formula & symmetry & theory & calculated VBM–CBM gap [eV] \\
\hline
indium vanadium telluride InV$_{4}$Te$_{8}$ & F$\bar{4}$3m & r2SCAN+rVV10 & 0.0 \\